Ti5CN4 [No. 139], neutral vacancy on the Ti sublattice (next to 4 C and 2 N), 50-atom cell by LDA -> DOS within ~0.4 eV of EF 0.357 states/eV per atom
Hf2TaC2N [No. 156], neutral N-on-C antisite defect (next to 3 Hf and 3 Ta), 54-atom cell by PBEsol -> DOS within ~0.4 eV of EF 0.276 states/eV per atom
PtPd5GeSi2 [No. 38], Cd-on-Pd substitution (site 3 of 3), 1 in 20 by optPBE-vdW -> DOS within ~0.4 eV of EF 0.205 states/eV per atom
NbCo2 [No. 227] by PBEsol+SOC -> DOS within ~0.4 eV of EF 1.521 states/eV per atom